Formula	Symmetry	Case	Method	Remark	Result
AlMe3 adsorbed on bare β-Ga2O3(010)	-	coverage 0.73 per nm², reacted: split into AlC2H6 (on Ga and O) and CH3 (on Ga), 1 Al-C bond opened	HSE06-D3//r2SCAN+rVV10	not checked against measurements; counts from the monomer, though the vapour can be largely dimers; the surface is metastable, as it has a lower form; other products may be lower	E_ads for reactive adsorption from the gas phase (negative if exothermic) -4.85 eV
a-HfO₂ slab with 6.7 surface OH per nm²	-	tetrakis(dimethylamido)hafnium adsorbed on a full inhibitor layer of acetic acid (bound by AcOH + OH* → C2H3O2* + H2O; 6.7 per nm²), 1.19 nm² cell, gas at 10 Pa	transition-state theory on r2SCAN+rVV10	not checked against measurements; one patch of a glass that a learned potential made; with estimated vibrations	base-10 logarithm of the equilibrium fractional coverage of the intact adsorbate at 250 °C, without reactions -12.5
bare wz-ZnO(101̄0)	-	reaction ZnCl2(CO)* + 2 H* (on O) → Zn vacancy holding 2 H + ZnCl2(CO)(g) at a top Zn atom (originally bonded to 3 O), 1.34 nm² cell	HSE06-D3(BJ)//r2SCAN+rVV10	not checked against measurements; a state may be metastable	etch product desorption energy 3.16 eV
Hf substitutional at the Zr site of freestanding single-layer 1T-ZrS₂	-	-	HSE06	the defect holds the carrier little better than the perfect sheet does; such values missed their lab check	(2+/0) thermodynamic transition level above the valence band edge -0.06 eV; (2+/0) thermodynamic transition level below the conduction band edge 2.11 eV; CTL (+2/0) w.r.t. vacuum -7.17 eV
NO adsorbed on Ru(0001) precovered with 1.9 (EtCp) per nm²	-	1.59 nm² cell	RPBE//rev-vdW-DF2	the same calculation in rev-vdW-DF2 missed its lab check on clean surfaces; the clean surface's cell may differ in width	adsorption energy penalty vs. the clean surface (positive = weaker binding) -0.22 eV
diamond cubic Si	Fd-3m	Ge on Si's site next to interstitial Cr, charge +1, spin 5/2, about C2v symmetry, nucleus: Si with 4 Si at 2.33 to 2.42 Å and 1 Cr at 2.47 Å, 2.47 Å from the atom with the most spin, mean of 2 alike	PBEsol on HSE06 geometries	the isotropic part lacks core polarization	²⁹Si isotropic hyperfine coupling constant 4.25 MHz; ²⁹Si dipolar hyperfine coupling T (A∥ = a_iso + 2T) 1.12 MHz
monoclinic arsenic triselenide	-	indium on the arsenic site, on the 4e site with 3 Se neighbours at a mean 2.42 Å	DD-RSH-CAM	a lower state may be missing; a charge may not be stable	(0/-) thermodynamic transition level above the valence band edge 1.97 eV; (0/-) thermodynamic transition level below the conduction band edge 0.22 eV
AlN (aluminum nitride)	-	carbon in an interstitial position, charge -2, Cs symmetry, atom: the defect's C, with 1 N and 4 Al as neighbours	r2SCAN	-	highest local vibrational mode (LVM) frequency with only this atom allowed to move 981 cm-1; Einstein-oscillator wavenumber ν̃_E for one atom vibrating along its second-stiffest axis in an otherwise rigid lattice 709 cm-1; ν̃_E (softest axis, all other atoms fixed) 636 cm-1
N_O-F complex near the a-Al₂O₃/a-InGaZnO₄ interface	-	6.5 Å into the amorphous InGaZnO4 from interface 1	HSE06	one site in one model; includes a wider rearrangement of the stack; an unsure charge correction; its depth differs with its charge; not checked against measurements	E_B, positive when bound, relative to interstitial F 6.3 Å deep in amorphous InGaZnO₄, E_F = E_VBM of amorphous InGaZnO₄ 1.27 eV; E_b (positive if bound) vs. interstitial F 6.3 Å into amorphous InGaZnO₄, E_F at mid-gap of amorphous InGaZnO₄ 2.09 eV
monoclinic InGaZnO₄ (IGZO)	P2/m	vanadium on the gallium site, with its cations ordered, in its lowest form at each charge	HSE06	not checked against measurements	(2+/+) thermodynamic transition level above the valence band edge 1.54 eV; ∂(ε(+2/+1) − E_VBM)/∂P -22 meV/GPa; d[E_C − ε(+2/+1)]/dP 45 meV/GPa
a-SiO₂	-	one Xe atom, at one cell's lowest site, centred 3.23 Å from the nearest atom of the undisturbed glass, closest contact Xe to O 3.31 Å, at rest	r2SCAN+rVV10	a learned potential made the glass	Xe Bader charge 0.04 e; greatest distance moved by any atom of the glass 0.08 Å; distortion energy of the glass matrix 0.02 eV
amorphous Al2O3 with 7.2 OH per nm²	-	reaction O-H* + AlMe2(OiPr) → O-AlMe(OiPr)* + CH4 (AlMe2(OiPr) = isopropoxodimethylaluminium) at a full inhibitor layer of acetic acid (bound by AcOH + OH* → C2H3O2* + H2O; 5.4 per nm²), less one molecule per cell,, 1.11 nm² cell	rev-vdW-DF2//r2SCAN+rVV10	not checked against measurements; one patch of a glass that a learned potential made; the reference layer relaxed to a lower form; the slab has a lower form	E_TS relative to the separated reactants 0.19 eV; surface reaction barrier starting from the adsorbed state 1.59 eV; E_TS(inhibited) − E_TS(uninhibited), each at its best site 1.79 eV; final-state energy with products adsorbed, relative to reactants at infinite separation -0.44 eV; reaction energy from the separated reactants to the separated products -0.78 eV
second activated complex formed as NH₃ splits the silicon–oxygen bond of SiF₃-OSiH₃ (a cluster mimicking SiO₂) in aqueous solution	-	3 further explicit waters, etchant at 1 mol/L, associative path; at this point: Si-N forms	ωB97M-V/SMD//B3LYP-D4	-	Wiberg bond index (WBI) for the Si-O bond to the departing group 0.69; IAO charge on the central Si atom 2.01 e; IAO charge q(O) of the leaving atom -1.03 e; bond order (Wiberg) of the nascent Si–N bond 0.05
amorphous Si2N2O with 1.7 NH2, 3.4 OH and 3.4 NH per nm²	-	reaction O-H* + HfCl4 → O-HfCl3* + HCl, 1.18 nm² cell	optB88-vdW//r2SCAN+rVV10	r2SCAN+rVV10 missed its lab check on barriers; its edge-sharing tetrahedra may be unusually reactive; one patch of a glass that a learned potential made; the saddle may be that of another motion; the slab has a lower form	E_TS relative to the separated reactants -0.97 eV
the reaction RhCl(PF3)2* → Rh(PF3)2* + Cl* on Rh(111) precovered with 10.2 Si per nm²	-	1.57 nm² cell	rev-vdW-DF2	this method missed its lab check on clean surfaces' barriers; an adsorbed state may be short-lived; it may split as it lands; no saddle, as the path falls straight to the products	energy barrier of the proposed pathway from the adsorbed reactant 0.22 eV
AlH2Cl adsorbed on Cu(111)	-	-	detailed balance with unit sticking on rev-vdW-DF2	this method missed its lab check on binding energies	desorption rate constant at 200 °C, log10(k/s⁻¹) 0.0; desorption rate constant at 300 °C, log10(k/s⁻¹) 2.9; desorption rate constant at 400 °C, log10(k/s⁻¹) 4.8